Calculated properties

Calculations on 7.6×10²⁰ cm⁻³ O-doped SiC (polytype 3C, F-43m, Si-site dopant fraction 1.56%) (periodic array of neutral dopants, at the undoped r2SCAN lattice, site symmetry mm2) with DFT (r2SCAN) (remark: not checked against measurements) yield an average linear lattice strain if the cell were allowed to relax of 0.036 %, a dopant lattice expansion coefficient β = (Δa/a)/N of 0.47 Å3 and a computed lattice-strain component of ΔEg upon doping of 0.001 eV.
Calculations on P-4m2 InAlP2 with 3.4×10²⁰ Be atoms/cm³ occupying 3.12% of the Al positions (chemically ordered alloy, periodic neutral impurities, r2SCAN lattice of the undoped host) with DFT (r2SCAN) (remark: not checked against measurements) yield an average linear lattice strain if the cell were allowed to relax of -0.125 %, a lattice strain parallel to c on releasing the cell constraint of 0.022 %, a lattice strain ε⊥c for an unconstrained cell of -0.199 %, a dopant lattice expansion coefficient β = (Δa/a)/N of -3.68 Å3 and a computed lattice-strain component of ΔEg upon doping of -0.014 eV.
Calculations on Cl-doped α-Ga2O3 (R-3c) with 4.17% of the O sites substituted (2.6×10²¹ cm⁻³) (neutral dopants in a periodic supercell, undoped r2SCAN lattice parameters) with DFT (r2SCAN) (remark: not checked against measurements) yield an average linear lattice strain if the cell were allowed to relax of 1.540 %, a lattice strain parallel to c on releasing the cell constraint of 1.601 %, a lattice strain ε⊥c for an unconstrained cell of 1.510 %, a dopant lattice expansion coefficient β = (Δa/a)/N of 5.94 Å3 and a computed lattice-strain component of ΔEg upon doping of -0.516 eV.
With DFT (r2SCAN), we obtain for cubic BN (F-43m) with Cd on 6.25% of the B sites (5.3×10²¹ cm⁻³) (periodic array of neutral dopants, at the undoped r2SCAN lattice) (remark: not checked against measurements) an average linear lattice strain if the cell were allowed to relax of 2.807 %, a dopant lattice expansion coefficient β = (Δa/a)/N of 5.28 Å3 and a computed lattice-strain component of ΔEg upon doping of -0.110 eV.
With DFT (r2SCAN), we obtain for InGaZnO4 (R3m) with [Sc_Zn] = 7.7×10²⁰ cm⁻³ (6.25% of all Zn sites) (crystal with separate Ga and Zn layers, periodically repeated neutral dopants, lattice parameters fixed at the undoped r2SCAN values) (remark: not checked against measurements) an average linear lattice strain if the cell were allowed to relax of 0.208 %, a lattice strain parallel to c on releasing the cell constraint of 0.249 %, a lattice strain ε⊥c for an unconstrained cell of 0.188 %, a dopant lattice expansion coefficient β = (Δa/a)/N of 2.72 Å3 and a computed lattice-strain component of ΔEg upon doping of -0.025 eV.
With DFT (r2SCAN), we obtain for AlP (F-43m) with a substitutional silicon concentration of 1.5×10²¹ cm⁻³ (6.25% of the aluminum sublattice) (neutral dopants in a periodic supercell, undoped r2SCAN lattice parameters) (remark: not checked against measurements) an average linear lattice strain if the cell were allowed to relax of -0.372 %, a dopant lattice expansion coefficient β = (Δa/a)/N of -2.44 Å3 and a computed lattice-strain component of ΔEg upon doping of -0.020 eV.
With DFT (r2SCAN), we obtain for F-43m AlP containing 7.6×10²⁰ cm⁻³ of Be_Al defects (3.12% of Al sites) (neutral dopants in a periodic supercell, undoped r2SCAN lattice parameters) (remark: not checked against measurements) an average linear lattice strain if the cell were allowed to relax of -0.248 %, a dopant lattice expansion coefficient β = (Δa/a)/N of -3.27 Å3 and a computed lattice-strain component of ΔEg upon doping of -0.013 eV.
With DFT (r2SCAN), we obtain for MgZnO2 (Pmc2₁) with 6.25% Al substitution for Mg (1.3×10²¹ cm⁻³) (chemically ordered alloy, periodic neutral impurities, r2SCAN lattice of the undoped host) (remark: not checked against measurements) an average linear lattice strain if the cell were allowed to relax of 0.023 %, a Δa/a₀ on relaxing the cell of -0.090 %, a relaxed-cell strain along b of -0.065 %, a lattice strain parallel to c on releasing the cell constraint of 0.223 %, a dopant lattice expansion coefficient β = (Δa/a)/N of 0.17 Å3 and a computed lattice-strain component of ΔEg upon doping of -0.006 eV.
Calculations on 2H-WSe2:F (P63/mmc, [F] = 6.7×10²⁰ cm⁻³, 2.08% of Se sites) (bulk layered crystal, periodic array of neutral dopants, at the undoped r2SCAN+rVV10 lattice, site symmetry m) with r2SCAN+rVV10 (remark: not checked against measurements; another form is close in energy, and other methods may prefer it) yield an average linear lattice strain if the cell were allowed to relax of -0.112 %, a lattice strain parallel to c on releasing the cell constraint of 0.002 %, a lattice strain ε⊥c for an unconstrained cell of -0.170 %, a dopant lattice expansion coefficient β = (Δa/a)/N of -1.67 Å3 and a computed lattice-strain component of ΔEg upon doping of 0.002 eV.
Calculations on cubic BN (F-43m) with Cd on 3.12% of the B sites (2.7×10²¹ cm⁻³) (periodic array of neutral dopants, at the undoped r2SCAN lattice) with DFT (r2SCAN) (remark: not checked against measurements) yield an average linear lattice strain if the cell were allowed to relax of 1.394 %, a dopant lattice expansion coefficient β = (Δa/a)/N of 5.25 Å3 and a computed lattice-strain component of ΔEg upon doping of -0.055 eV.
With DFT (r2SCAN), we obtain for Sb-doped α-Ga2O3 (R-3c) with 3.12% of the Ga sites substituted (1.3×10²¹ cm⁻³) (neutral dopants in a periodic supercell, undoped r2SCAN lattice parameters) (remark: not checked against measurements) an average linear lattice strain if the cell were allowed to relax of 0.504 %, a lattice strain parallel to c on releasing the cell constraint of 0.123 %, a lattice strain ε⊥c for an unconstrained cell of 0.694 %, a dopant lattice expansion coefficient β = (Δa/a)/N of 3.89 Å3 and a computed lattice-strain component of ΔEg upon doping of -0.177 eV.
Calculations on rutile GeO2 (P42/mnm) with Cl on 3.12% of the O sites (2.2×10²¹ cm⁻³) (periodic array of neutral dopants, at the undoped r2SCAN lattice) with DFT (r2SCAN) (remark: not checked against measurements) yield an average linear lattice strain if the cell were allowed to relax of 1.415 %, a lattice strain parallel to c on releasing the cell constraint of 1.127 %, a lattice strain ε⊥c for an unconstrained cell of 1.558 %, a dopant lattice expansion coefficient β = (Δa/a)/N of 6.32 Å3 and a computed lattice-strain component of ΔEg upon doping of -0.559 eV.
With DFT (r2SCAN), we obtain for Ge (Fd-3m) with Mg on 0.781% of the Ge sites (3.4×10²⁰ cm⁻³) (periodic array of neutral dopants, at the undoped r2SCAN lattice) an average linear lattice strain if the cell were allowed to relax of 0.111 % and a dopant lattice expansion coefficient β = (Δa/a)/N of 3.26 Å3.
With DFT (r2SCAN), we obtain for InSb (F-43m) with Cd on 3.12% of the In sites (4.5×10²⁰ cm⁻³) (periodic array of neutral dopants, at the undoped r2SCAN+rVV10 lattice) (remark: not checked against measurements) an average linear lattice strain if the cell were allowed to relax of -0.054 %, a dopant lattice expansion coefficient β = (Δa/a)/N of -1.20 Å3 and a computed lattice-strain component of ΔEg upon doping of 0.010 eV.
With DFT (r2SCAN), we obtain for AlAs (F-43m) with O on 3.12% of the As sites (6.8×10²⁰ cm⁻³) (periodic array of neutral dopants, at the undoped r2SCAN lattice, site symmetry 3m) (remark: not checked against measurements) an average linear lattice strain if the cell were allowed to relax of -0.477 %, a dopant lattice expansion coefficient β = (Δa/a)/N of -6.99 Å3 and a computed lattice-strain component of ΔEg upon doping of -0.022 eV.
Calculations on 2H-MoSe2 (P63/mmc) containing 2.0×10²¹ cm⁻³ substitutional I_Se defects (6.25% of Se sites) (bulk layered structure, superlattice of neutral dopant atoms, dopant-free r2SCAN+rVV10 cell parameters) with r2SCAN+rVV10 (remark: not checked against measurements; rough, as the carriers share unlike valleys) yield an average linear lattice strain if the cell were allowed to relax of 0.582 %, a lattice strain parallel to c on releasing the cell constraint of 1.047 %, a lattice strain ε⊥c for an unconstrained cell of 0.350 %, a dopant lattice expansion coefficient β = (Δa/a)/N of 2.88 Å3 and a computed lattice-strain component of ΔEg upon doping of 0.046 eV.
Calculations on F-43m InSb containing 4.5×10²⁰ cm⁻³ of Mg_In defects (3.12% of In sites) (r2SCAN+rVV10-optimized lattice of the undoped material, ordered uncharged dopants) with DFT (r2SCAN) (remark: not checked against measurements) yield an average linear lattice strain if the cell were allowed to relax of -0.071 %, a dopant lattice expansion coefficient β = (Δa/a)/N of -1.56 Å3 and a computed lattice-strain component of ΔEg upon doping of 0.013 eV.